First-principles data

When the Zn2WO4 (101) surface (Imm2, No. 44) is calculated with r²SCAN (remark: may be polar), the surface energy γ is 0.92 J m⁻².

When the HgAlSbTe (10-11) surface (R3m, No. 160) is calculated with r2SCAN+rVV10, the surface energy γ is 0.58 J m⁻².

When the Mo2MnB2 (221) surface (P4/mbm, No. 127) is calculated with r²SCAN, the surface energy γ is 3.27 J m⁻².

When the Mg2AuTaO6 (11-1) surface (P2_1/m, No. 11) is calculated with r²SCAN (remark: perhaps lowered by a distortion), the surface energy γ is 1.02 J m⁻².

When the SrLaNiRuO6 (11-3) surface (Pc, No. 7) is calculated with r²SCAN, the surface energy γ is 1.39 J m⁻².

We ran r²SCAN on the Er3Ag2Ga9 (121) surface (Immm, No. 71) and found that its surface energy γ is 1.01 J m⁻².

When the RbLiMoO4 (11-1) surface (Cc, No. 9) is calculated with r²SCAN, the surface energy γ is 0.34 J m⁻².

We ran r²SCAN on the LiZrIn6 (110) surface (P4/mmm, No. 123) and found that its surface energy γ is 0.73 J m⁻².